1. a-InGaZnO4 (cooling rate 270 K/ps), O atom (bonded to 3 Ga and 1 Zn; to 3 Ga without the defect; 2.63 Å from the defect) at interstitial H (charge -1; as H on metal; nearest metals Ga at 1.7 Å, In at 2.3 Å, Ga at 2.5 Å, Ga at 2.6 Å and Zn at 3.1 Å): LAK on r2SCAN geometries (remark: such values missed their lab check; a learned potential made the glass; usually not the lowest form at this charge) ¹⁷O quadrupolar coupling constant C_Q 4.29 MHz